DFT results

* an O vacancy near the interface of SiO2 on Si(001), 0.2 Å into the Si from interface 2, at a site bonded to 2 Si: hybrid DFT (HSE06) (remark: one site in one model; one charge is only metastable; this method missed its lab check) +2/+1 CTL with respect to the VBM of Si -0.15 eV, E_CBM(Si) − ε(+2/+1) 1.28 eV, +2/+1 trap level above the valence band edge of amorphous SiO₂ 3.71 eV, separation between the amorphous SiO₂ conduction-band edge and the +2/+1 trap level, E_C − E_t 3.76 eV, +2/0 CTL with respect to the VBM of Si -0.64 eV, E_CBM(Si) − ε(+2/0) 1.76 eV
* electron-impact ion-pair formation of Ta⁺ and S⁻ from gas-phase TaS: B2GP-PLYP-D3(BJ)//ωB97X-D3(BJ) (remark: not checked against measurements; a ground state's spin is unsure; an atom's spin-orbit lowering may be too small) 0 K thermochemical threshold energy 11.18 eV
* amorphous Ta2O5, reaction Ta-O + H2O → Ta-OH + H-O of one molecule with one Ta-O bond, at one 1.92 Å bond picked for a low product, with the attacked Ta bonded to 6 O, and the leaving O to 2 Ta at an angle of 143° to the bond: r2SCAN+rVV10 (remark: this method missed its lab check on reaction energies; a learned potential made the glass; other bonds change too; the search is unsure in glasses with a metal; the attacked bond doesn't fully break) Δ_rG at 25 °C and gas partial pressures of 1 bar each -0.79 eV, Δ_rG at 400 °C and gas partial pressures of 1 bar each -0.14 eV, Δ_rG at 900 °C and gas partial pressures of 1 bar each 0.67 eV
* zircon (O₄SiZr), O vacancy (V_O), charge -1, spin 1/2, about Cs symmetry, nucleus: O with 1 Si at 1.61 Å and 2 Zr at 2.20 to 2.21 Å, 2.21 Å from the atom with the most spin, mean of 2 alike: r2SCAN on HSE06 geometries Voronoi spin population of the atom 0.037 electrons
* amorphous ternary oxide containing indium and zinc in a mole ratio of 1 to 1, Zn atom (bonded to 4 O; 3.44 Å from the defect) at interstitial H (charge +1; as a hydroxyl; nearest metals In at 2.3 Å, Zn at 2.5 Å, In at 2.6 Å, In at 2.6 Å and In at 2.9 Å): DFT (r2SCAN) (remark: such values missed their lab check; a learned potential made the glass) ⁶⁷Zn NQCC (C_Q) 32.4 MHz, asymmetry parameter of the nuclear quadrupole interaction 0.53
* fluorinated β-Ga₂O₃(010) with 11.6×10¹⁴ F/cm², ligand transfer F* + CCl4 → Cl* + CFCl3, which hands Cl to a top Ga atom (originally bonded to 3 F and 2 O), simulation cell with a 1.37 nm² cross-section parallel to the surface: RPBE//r2SCAN+rVV10 (remark: not checked against measurements; the ligand ends on another atom; the surface is metastable, as it has a lower form) net reaction energy including product desorption, relative to the separated reactants -0.42 eV
* Si-Si bond breaking in Si(OSiH₃)₃-SiH₃ (cluster model of Si with a native oxide overlayer, etchant: OH⁻, solvent: water), associative attack at 1 molar etchant, with 3 more water molecules included explicitly: ωB97M-V/SMD//B3LYP-D4 (remark: this method missed its lab check) gas-phase ΔE_el part of the activation Gibbs energy at 25 °C -77.0 kJ mol⁻¹, implicit solvation contribution to the free energy barrier at 25 °C 51.2 kJ mol⁻¹, ΔZPE‡ at 25 °C 5.1 kJ mol⁻¹, thermal contribution to the activation enthalpy (excluding zero-point energy) at 25 °C -4.1 kJ mol⁻¹, −TΔS‡ at 25 °C 67.3 kJ mol⁻¹
* gas-phase reaction [VPh4]2 → 2 VPh4: ωB97M(2)//PBE0-D3(BJ) (remark: not checked against measurements; a ground state's spin is unsure; the dimer is a loose pair) dissociation enthalpy at 298 K 65.1 kJ mol⁻¹
* hydroxylated (101) surface of α-cristobalite SiO₂, 4.9 OH nm⁻², all single silanols, reaction O-SiH(NMe2)2* → O-SiH(NMeCH2)* + HNMe2 (hydrogen transfer between ligands; following O-H* + SiH(NMe2)3 → O-SiH(NMe2)2* + HNMe2; the grafted Si is bonded to one O of the surface), cell cross-section 1.63 nm² parallel to the surface: ωB97M-V//r2SCAN+rVV10 (remark: not checked against measurements; other bonds change too) overall reaction energy, products separated 2.66 eV, ΔE_r to the adsorbed product state, prior to desorption 1.45 eV, energy needed to release the adsorbed product into the gas phase 1.20 eV
* Au (Fm-3m), in shear on (111) along [11-2], other stresses relaxed: DFT (r2SCAN) (remark: not checked against measurements; so low a stress is rough, and there may be a later peak) γ_eng at τ_peak 8.8 %
* reaction Ni(iPr-dad)2* → Ni(CH3CH(CH2)NCHCHNCH(CH3)CH3)(iPr-dad)* + H* on Ni-terminated δ-Ni2Si(100) (axes b < a < c), iPr-dad: 1,4-diisopropyl-1,4-diazabutadiene: harmonic transition-state theory on RPBE//rev-vdW-DF2 (remark: the barrier may be too low, as DFT didn't follow the whole path) log10 of the reverse rate coefficient in s⁻¹ per surface site at 300 °C, for unit coverages of the reacting species 5.5, log10 of the fraction of gas-phase collisions with the surface that lead to reaction at 300 °C -17.4
* N2H4 adsorbed on Ir(111) precovered with 3.1 acac per nm², 1.61 nm² cell, acac: acetylacetonate: RPBE//rev-vdW-DF2 (remark: the same calculation in rev-vdW-DF2 missed its lab check on clean surfaces; the layer rearranges into a higher form than its reference, and a lower one may exist; the layer has a lower arrangement that the search missed; the search may have missed a lower arrangement of the layer) adsorption energy, with more negative values meaning stronger binding 0.04 eV